With BEEF-vdW on rev-vdW-DF2 geometries, we obtain for an ordered monolayer of the carboxylic acid C7H6O2 (R-COOH → RCOO* + ½ H2, R = phenyl) on bare CoSi2(111), ending in a Si-Co-Si trilayer (remark: not checked against measurements; a small difference, which magnifies errors) a ΔE per added molecule (3.28 → 4.10 molecules/nm², ΔE < 0 favorable) of -2.7 eV.

Calculations on the band of the antisymmetric deformation of CH3 bonded to C (6 modes per cell) at the reacting site after the step O-H* + Si(OEt)4 → O-Si(OEt)3* + EtOH on amorphous InGaZnO4 surface carrying 6.9 × 10¹⁴ OH/cm² (supercell cross-section 1.2 nm²) with DFT (PBEsol) (remark: not checked against measurements; one small patch, and a learned potential made the glass; the product may have lower forms; rough, from few k-points) yield an absolute IR intensity A per cell (E ∥ surface, both directions summed) of 26 km/mol.